## SrMg5Ag2 in Immm
DFT-r2SCAN results
bulk modulus: 40 GPa

## TaNi4 in I4/m
DFT-r2SCAN results
bulk modulus: 236 GPa

## C12H8Br2O in Ccc2
r2SCAN+rVV10 results
bulk modulus: 10 GPa

## hexagonal Fe6Ge2Si in P-62m
DFT-r2SCAN results
bulk modulus: 175 GPa

## monoclinic Y5ScS6 in C2/m
DFT-r2SCAN results
bulk modulus: 100 GPa

## tetragonal Zr2Si in I4/mcm
DFT-r2SCAN results
bulk modulus: 132 GPa

## orthorhombic NiSeO4 in Pmn2_1
r2SCAN+U results
bulk modulus: 88 GPa

## monoclinic Bi2MgPtO6 in P2_1/c
DFT-r2SCAN results
bulk modulus: 103 GPa